First-principles data

## SnKP (P6₃mc)
PBEsol results
harmonic average of the effective mass of holes over crystal directions: 0.383 m_e
G_H: 20.03 GPa
aggregate Young's modulus Y (VRH): 49.55 GPa
c11: 67.97 GPa
c12: 20.34 GPa

## VAlSr₂O₆ (Fm3̄m)
PBEsol results
harmonic average of the effective mass of holes over crystal directions: 1.055 m_e

## CaCN₂ (R3̄m), uniaxially strained by +2.4% along [112̄0]
PBEsol results
harmonic average of the effective mass of holes over crystal directions: 0.866 m_e

## W3S5Se, sheet
r2SCAN results
remark: doubtful
harmonic average of the effective mass of holes over crystal directions: 0.406 m_e

## NaCl-type SrSe, uniaxially strained by +1.2% along [001]
PBE+D3(BJ) results
harmonic average of the effective mass of holes over crystal directions: 0.422 m_e
ΔE vs. the undeformed cell: 1.358 meV atom⁻¹
uniaxial stress (tension positive): 1.182 GPa

## SnCd₂SiO₆ (R3), lattice parameters set to Mg₂SnSiO₆ values
r2SCAN+D3(BJ) results
remark: doubtful
harmonic average of the effective mass of holes over crystal directions: 1.765 m_e

## GaSe (C2/m)
PBEsol+D3(BJ) results
harmonic average of the effective mass of holes over crystal directions: 0.299 m_e
experiment: GaSe (phase not stated): hole mass = 0.5 m_e (density-of-states, approximate value, p-type, Hall constant)

## KO₄Cl (I4₁/a)
PBEsol results
harmonic average of the effective mass of holes over crystal directions: 4.607 m_e